Computed values

Within r2SCAN ΔSCF, an O atom (neighbours Ga at 1.87 Å (which has 4 O), Zn at 2.12 Å (5 O), In at 2.19 Å (5 O), In at 2.33 Å (5 O); 2.49 Å from the defect) at interstitial H (charge -1; as H on metal; nearest metals In at 1.9 Å, In at 2.0 Å, Ga at 2.7 Å, Ga at 2.8 Å and Zn at 3.0 Å) in a-InGaZnO4 cooled at a rate of 3 × 10¹² K/s (remark: not checked against measurements; a learned potential made the glass; usually not the lowest form at this charge; without the cell's charged background, about 0.2 eV higher per unit of positive charge) is found to have an O 1s core-level shift (CLS) from the mean O binding energy in the pristine film of -0.17 eV.